First-principles data

With PBEsol, we obtain for substitutional C on the N site (C(N)) in ε-Ti2N in P42/mnm (1 out of 8) a substitution energy E_sub of 2.2 eV. With MS1, we obtain for the (001) face of VP4 (vanadium phosphide) in C2/c (5.4-Å-thick slab) (remark: doubtful: it includes the strain energy of another functional's geometry) a surface energy of 0.9 J m⁻². Calculations on the (001) face of Na-Hg compound NaHg in Cmcm (10.3-Å-thick slab) with LDA yield a calculated bandgap energy of 0.0 eV. With HSE06, we obtain for the (010) face of Ti-In compound Ti5In in Cmmm (12.5-Å-thick slab) (remark: doubtful: it includes the strain energy of another functional's geometry) a surface energy of 2.2 J m⁻². With r²SCAN+SOC, we obtain for the (110) surface of MgZrPdCu in F-43m (13.6 Å film) a density of states N(E) averaged over approximately EF ± 0.2 eV of 0.716 states/eV per atom. With r²SCAN+rVV10, we obtain for a sheet of CoBr2 in P-3m1 (4 layers) a largest atomic spin magnetic moment of 2.606 μB. Calculations on a 2D slab of SnHgSe2 (tin mercury selenide) in R3m (1L) with r²SCAN+D3(BJ) yield an E_form of -0.1 eV/atom. With LDA, we obtain for MgCd3Hg4Se8 (magnesium cadmium mercury selenide) in C2 (remark: doubtful: it includes the strain energy of another functional's geometry) an E_form of -0.4 eV/atom. Calculations on a neutral Sn vacancy in Zr2Ni2Sn in P42/mnm (40-atom cell) with r2SCAN yield a density of states N(E) averaged over approximately EF ± 0.4 eV of 0.604 states/eV per atom. Calculations on Al2PAs(100) surface in Pca21 (3.4-Å-thick slab) with LDA yield an E_vac − E_CBM of 4.0 eV. Calculations on I substituting for Te (site 1 of 3) in Zn7S4Te3 in R3m (1 in 9) with optPBE-vdW yield a calculated HOMO-LUMO energy gap ΔEHL of 0.000 eV. Calculations on the (0001) face of Pt-In compound Pt3In in P63/mmc (9.2-Å-thick slab) with r2SCAN yield a work function of 5.2 eV. Calculations on a neutral Cs vacancy in CsAgZrF6 in P312 (54-atom cell, from the pure elements) with HSE06 (remark: doubtful: it includes the strain energy of another functional's geometry) yield an energy of formation of 6.7 eV. Calculations on substitutional Nb on the Ta site (Nb(Ta)) in Sr2TaRuO6 (strontium tantalum ruthenium oxide) in Fm-3m (1 out of 4) with WC yield a density of states N(E) averaged over approximately EF ± 0.4 eV of 0.370 states/eV per atom, a DOS spin polarization near EF of -34.49 %, a net spin magnetisation per cell of 3.522 μB and a largest atomic spin magnetic moment of 0.662 μB. Calculations on a neutral O interstitial in Ba2TiRuO6 in I4/mmm (30-atom cell) with HSE06 yield a net spin magnetisation per cell of 6 μB and a largest atomic spin magnetic moment of 1.247 μB. Calculations on the (001) face of Cr-Al compound CrAl2 in I41/amd (17.3-Å-thick slab) with HSE06 yield a density of states N(E) averaged over approximately EF ± 0.2 eV of 0.345 states/eV per atom, a DOS spin polarization near EF of -18.55 % and a largest atomic spin magnetic moment of 3.810 μB. With LDA, we obtain for In2GaAl3Sb6 (indium gallium aluminum antimonide) in Pmm2 a calculated largest energy gap near the Fermi level of 0.257 eV and a calculated HOMO-LUMO energy gap ΔEHL of 0.257 eV. With MACE-MPA-0 (machine-learned potential), we obtain for a neutral Pt vacancy (Vac(Pt)) (site 1 of 4) in V-Pt-Zn compound V2Pt9Zn in P4/mmm (48-atom cell, μi = μi(pure element)) an energy of formation of 1.5 eV. With vdW-DF-cx, we obtain for Hf substituting for Nb in SrNbIr in P4/nmm (1 in 8) a density of states N(E) averaged over approximately EF ± 0.4 eV of 0.821 states/eV per atom. With SevenNet-l3i5 (machine-learned potential), we obtain for the (110) face of Mg-Rh compound Mg2Rh in I4/mmm (4.5-Å-thick slab) a surface energy of 0.9 J m⁻². With PET-MAD-S 1.6 (machine-learned potential), we obtain for substitutional As on the Ge site (As(Ge)) (site 5 of 6) in Sn5Ge6Si5 in P1 (1 out of 12) a substitution energy E_sub of 0.3 eV. With HSE06+D3, we obtain for a sheet of CuAsF5 in C2/c (2 layers) (remark: not the ground state) an E_vac − E_CBM of 5.8 eV. With r2SCAN, we obtain for Sn2AsTe in R-3m an E_form of -0.1 eV/atom. With OFR2, we obtain for the Y-Ru-In compound Y2RuIn3 in P63/mmc a density of states N(E) averaged over approximately EF ± 0.4 eV of 0.578 states/eV per atom.